crystal	space group	system	method	result
Sr3NbAs3O	Pnma	-	HSE06 hybrid DFT	calculated E_g (direct) 1.81 eV
Na2 O4 Tl1 Y1	P2/m	temperature: 300	Boltzmann equation in r²SCAN	Tr(κ_L)/3 (r2SCAN, T = 300 K) 4.09 W/m·K